First-principles data

With HSE06, we obtain for a Ge dangling bond (backed by two Ge and one O) with added O near the interface of GeO2 on Ge(001) (0.8 Å on the germanium side of interface no. 1) (remark: one site in one model; a lower structure may be missing; the passivant also bonds to other atoms; includes a wider rearrangement of the stack; its depth differs with its charge; this method missed its lab check) a transition level above valence band of Ge (+1/-1) of 0.14 eV.
Calculations on H interstitial near the HfO$_{2}$–Ge(001) interface (0.2 Å into the Ge from interface 1, the upper (001) face of Ge against HfO2, bonded to 1 O at charge +1, bonded to 1 O at charge -1) with HSE06 (remark: one site in one model; one charge is only metastable; includes a wider rearrangement of the stack; its rebonding leaves an atom further out short of a bond; this method missed its lab check) yield a transition level above valence band of Ge (+1/0) of 3.13 eV, a transition level below conduction band of Ge (+1/0) of -2.46 eV, a transition level above valence band of amorphous HfO2 (+1/0) of 5.01 eV and a transition level below conduction band of amorphous HfO2 (+1/0) of 0.54 eV.
With r2SCAN, we obtain for the Al$_{2}$O$_{3}$/Ge(001) interface with Sb substituting the Ge of a dangling bond backed by two Ge and one O (depth 0.8 Å in the Ge, upper (001) face against Al$_{2}$O$_{3}$, interface 1) (remark: one site in one model; one charge is only metastable; the same calculation in HSE06 missed its lab check) a transition level above valence band of Ge (0/-1) of 0.33 eV and a transition level above valence band of Ge (-1/-2) of 0.48 eV.